Computed values

Calculations on potassium azide (R-3m) with PET-OMat-S (machine-learned potential) yield a Hill-averaged shear modulus G_H of 4.90 GPa, a Young's modulus (Voigt–Reuss–Hill average) of 13.37 GPa, a second-order elastic constant C11 of 21.61 GPa, a second-order elastic constant C12 of 7.91 GPa, a second-order elastic constant C13 of 14.63 GPa and a second-order elastic constant C33 of 45.94 GPa. With PET-MAD-S 1.6 (machine-learned potential), we obtain for Ca3Zn3Cd (Imm2) a Hill-averaged shear modulus G_H of 16.99 GPa, a Young's modulus (Voigt–Reuss–Hill average) of 43.92 GPa, a highest zone-center phonon frequency of the computed cell of 188.1 cm^-1, an energy of mixing ΔE_mix (reference states: Ca3Zn4 and Ca3Cd4, both in space group Immm) of 20.34 meV atom⁻¹, a ν_H of 0.293 and a longitudinal sound speed in the polycrystalline material of 3.776 km/s. With PET-OMat-S (machine-learned potential), we obtain for VRu3 (Pm-3m) a Hill-averaged shear modulus G_H of 121.4 GPa, a Young's modulus (Voigt–Reuss–Hill average) of 315.0 GPa, a second-order elastic constant C11 of 356.6 GPa, a second-order elastic constant C12 of 210.6 GPa, a second-order elastic constant C44 of 170.6 GPa and a ν_H of 0.297. Calculations on Y2CuTe (Cmcm) with PET-OMat-S (machine-learned potential) yield a Hill-averaged shear modulus G_H of 25.31 GPa, a Young's modulus (Voigt–Reuss–Hill average) of 66.78 GPa, a ν_H of 0.319, a longitudinal sound speed in the polycrystalline material of 3.991 km/s, a speed of sound (shear waves, polycrystal) of 2.055 km/s and a Debye temperature from elastic constants of 232.6 K. With EAM (force field), we obtain for Co4NiCu2 (C2/m) a Hill-averaged shear modulus G_H of 65.46 GPa, a Young's modulus (Voigt–Reuss–Hill average) of 172.9 GPa, a highest zone-center phonon frequency of the computed cell of 287.8 cm^-1, an energy of mixing ΔE_mix (reference states: Co5Cu2 and Ni5Cu2, both in space group C2/m) of 0.686 meV atom⁻¹, a ν_H of 0.321 and a longitudinal sound speed in the polycrystalline material of 5.292 km/s. With PET-MAD-S 1.6+D3(BJ) (machine-learned potential), we obtain for PoBiBr (P3m1) a Hill-averaged shear modulus G_H of 12.03 GPa, a Young's modulus (Voigt–Reuss–Hill average) of 30.95 GPa, a second-order elastic constant C11 of 47.85 GPa, a second-order elastic constant C12 of 15.37 GPa, a second-order elastic constant C13 of 16.73 GPa and a second-order elastic constant C33 of 29.06 GPa. With PET-MAD-S 1.6 (machine-learned potential), we obtain for Ta4W3Ir (Pmmm) a Hill-averaged shear modulus G_H of 81.00 GPa, a Young's modulus (Voigt–Reuss–Hill average) of 213.7 GPa and a ν_H of 0.319. With PET-MAD-S 1.6 (machine-learned potential), we obtain for Ca2Cu2Ga (C2/c) a Hill-averaged shear modulus G_H of 24.00 GPa, a Young's modulus (Voigt–Reuss–Hill average) of 62.56 GPa, a ν_H of 0.303, a longitudinal sound speed in the polycrystalline material of 4.351 km/s, a speed of sound (shear waves, polycrystal) of 2.312 km/s and a Debye temperature from elastic constants of 281.1 K. With SevenNet-0 (machine-learned potential), we obtain for LaScAl4 (F-43m) a Hill-averaged shear modulus G_H of 24.19 GPa, a Young's modulus (Voigt–Reuss–Hill average) of 65.75 GPa, a second-order elastic constant C11 of 111.6 GPa, a second-order elastic constant C12 of 60.67 GPa, a second-order elastic constant C44 of 23.37 GPa and a ν_H of 0.359. Calculations on Co6Fe3AlIn2 (Immm) with MACE-MPA-0 (machine-learned potential) yield a Hill-averaged shear modulus G_H of 76.02 GPa, a Young's modulus (Voigt–Reuss–Hill average) of 200.4 GPa, a highest zone-center phonon frequency of the computed cell of 347.1 cm^-1, an energy of mixing ΔE_mix (reference states: Co2FeAl and Co2FeIn, both in space group Fm-3m) of 2.111 meV atom⁻¹, a ν_H of 0.318 and a longitudinal sound speed in the polycrystalline material of 5.817 km/s. Calculations on Sc2ZrIn (I4/mmm) with MACE-MPA-0 (machine-learned potential) yield a Hill-averaged shear modulus G_H of 35.66 GPa, a Young's modulus (Voigt–Reuss–Hill average) of 90.04 GPa, a second-order elastic constant C11 of 95.52 GPa, a second-order elastic constant C12 of 60.92 GPa, a second-order elastic constant C13 of 43.04 GPa and a second-order elastic constant C33 of 87.87 GPa. Calculations on Ag3Cu4 (Cm) with EAM (force field) yield a Hill-averaged shear modulus G_H of 35.62 GPa, a Young's modulus (Voigt–Reuss–Hill average) of 97.90 GPa, a ν_H of 0.374, a longitudinal sound speed in the polycrystalline material of 4.284 km/s, a speed of sound (shear waves, polycrystal) of 1.921 km/s and a Debye temperature from elastic constants of 266.4 K. With PET-OMat-S (machine-learned potential), we obtain for TaNbAu2 (Cmm2) a Hill-averaged shear modulus G_H of 28.32 GPa, a Young's modulus (Voigt–Reuss–Hill average) of 80.16 GPa, a ν_H of 0.415, a longitudinal sound speed in the polycrystalline material of 3.558 km/s, a speed of sound (shear waves, polycrystal) of 1.355 km/s and a Debye temperature from elastic constants of 174.7 K. With PET-OMAD-S (machine-learned potential), we obtain for Lu3Au5 (P-62m) a Hill-averaged shear modulus G_H of 40.25 GPa, a Young's modulus (Voigt–Reuss–Hill average) of 106.6 GPa, a second-order elastic constant C11 of 167.7 GPa, a second-order elastic constant C12 of 84.29 GPa, a second-order elastic constant C13 of 78.65 GPa and a second-order elastic constant C33 of 112.9 GPa. Calculations on MnPt5 (Cmmm) with PET-OMat-S (machine-learned potential) yield a Hill-averaged shear modulus G_H of 62.19 GPa, a Young's modulus (Voigt–Reuss–Hill average) of 168.3 GPa, a ν_H of 0.353, a longitudinal sound speed in the polycrystalline material of 3.835 km/s, a speed of sound (shear waves, polycrystal) of 1.828 km/s and a Debye temperature from elastic constants of 246.5 K. Calculations on Hg3S2Se (Cc) with SevenNet-l3i5 (machine-learned potential) yield a Hill-averaged shear modulus G_H of 13.28 GPa, a Young's modulus (Voigt–Reuss–Hill average) of 36.42 GPa, a ν_H of 0.371, a longitudinal sound speed in the polycrystalline material of 2.980 km/s, a speed of sound (shear waves, polycrystal) of 1.350 km/s and a Debye temperature from elastic constants of 148.7 K. With SevenNet-0 (machine-learned potential), we obtain for Nb10PtAu (P-1) a Hill-averaged shear modulus G_H of 13.54 GPa, a Young's modulus (Voigt–Reuss–Hill average) of 39.63 GPa, a highest zone-center phonon frequency of the computed cell of 172.6 cm^-1, an energy of mixing ΔE_mix (reference states: Nb5Pt and Nb5Au, both in space group C2/m) of 2.487 meV atom⁻¹, a ν_H of 0.464 and a longitudinal sound speed in the polycrystalline material of 4.447 km/s. Calculations on Ca2Ni4AlGa3 (C222) with MACE-MPA-0 (machine-learned potential) yield a Hill-averaged shear modulus G_H of 30.79 GPa, a Young's modulus (Voigt–Reuss–Hill average) of 81.21 GPa, a highest zone-center phonon frequency of the computed cell of 253.5 cm^-1, an energy of mixing ΔE_mix (reference states: CaNi2Ga2 and CaNi2Al2, both in space group I4/mmm) of 1.206 meV atom⁻¹, a ν_H of 0.319 and a longitudinal sound speed in the polycrystalline material of 4.636 km/s. With MACE-MPA-0 (machine-learned potential), we obtain for Ti6As2O (C2/m) a Hill-averaged shear modulus G_H of 67.24 GPa, a Young's modulus (Voigt–Reuss–Hill average) of 175.9 GPa, a ν_H of 0.308, a longitudinal sound speed in the polycrystalline material of 6.483 km/s, a speed of sound (shear waves, polycrystal) of 3.413 km/s and a Debye temperature from elastic constants of 466.1 K. Calculations on PdNi3 (C2/m) with PET-OMat-S (machine-learned potential) yield a Hill-averaged shear modulus G_H of 75.98 GPa, a Young's modulus (Voigt–Reuss–Hill average) of 201.0 GPa, a ν_H of 0.323, a longitudinal sound speed in the polycrystalline material of 5.459 km/s, a speed of sound (shear waves, polycrystal) of 2.792 km/s and a Debye temperature from elastic constants of 406.4 K. Calculations on AgAu8Cu6 (R-3) with PET-MAD-S 1.6 (machine-learned potential) yield a Hill-averaged shear modulus G_H of 23.65 GPa, a Young's modulus (Voigt–Reuss–Hill average) of 66.34 GPa, a highest zone-center phonon frequency of the computed cell of 205.2 cm^-1, an energy of mixing ΔE_mix (reference states: Au3Cu2 and Ag3Cu2, both in space group P-3m1) of -9.149 meV atom⁻¹, a ν_H of 0.403 and a longitudinal sound speed in the polycrystalline material of 3.232 km/s. With HSE06, we obtain for Rb6TeSF2 (Fm-3m) a Hill-averaged shear modulus G_H of 12.29 GPa, a Young's modulus (Voigt–Reuss–Hill average) of 30.40 GPa, a ν_H of 0.237, a longitudinal sound speed in the polycrystalline material of 3.131 km/s, a speed of sound (shear waves, polycrystal) of 1.838 km/s and a Debye temperature from elastic constants of 190.2 K. Calculations on Cd2ZnS2Se (Cmc2_1) with MACE-MPA-0 (machine-learned potential) yield a Hill-averaged shear modulus G_H of 18.45 GPa, a Young's modulus (Voigt–Reuss–Hill average) of 49.48 GPa, a ν_H of 0.341, a longitudinal sound speed in the polycrystalline material of 4.019 km/s, a speed of sound (shear waves, polycrystal) of 1.974 km/s and a Debye temperature from elastic constants of 224.7 K. Calculations on Mn3Fe2Co (Cmm2) with MACE-MPA-0 (machine-learned potential) yield a Hill-averaged shear modulus G_H of 74.42 GPa, a Young's modulus (Voigt–Reuss–Hill average) of 181.6 GPa, a ν_H of 0.220, a longitudinal sound speed in the polycrystalline material of 4.955 km/s, a speed of sound (shear waves, polycrystal) of 2.968 km/s and a Debye temperature from elastic constants of 439.8 K.